Task: estimate the r2SCAN result for the Al-S pair (Al on Ru's site and S on Ru's site) in Ru in P63/mmc (96-site supercell, 3.63 Å apart, on lattice sites 3.79 Å apart, sharing 2 host neighbours) (remark: this method missed its lab check on indium's pairs in Cu and Ag; the interaction reaches far, so further shells and periodic images may matter).
Answer: binding energy E_b (positive values indicate an attractive interaction) 0.026 eV

Q: What does r2SCAN give for the Mn-Ru complex formed by replacing two Cu atoms with one Mn and one Ru in Cu in Fm-3m, no. 225 (108-site supercell, 3.57 Å apart, on lattice sites 3.57 Å apart, sharing 4 host neighbours) (remark: this method missed its lab check on indium's pairs in Cu and Ag)?
A: The binding energy E_b (positive values indicate an attractive interaction) is 0.051 eV.